DFT results

## In$_{3}$AlAs$_{4}$ (Amm2), neutral As vacancy (VAs) (next to 2 Al and 2 In), 32-atom cell, from the pure elements
r2SCAN meta-GGA results
formation energy: 3.50 eV

## Sr$_{8}$ZnBi$_{5}$ (I$\bar{4}$), neutral interstitial H (H$_\text{i}$), 28-atom cell, from the pure elements
SevenNet-0 (machine-learned potential) results
formation energy: -0.40 eV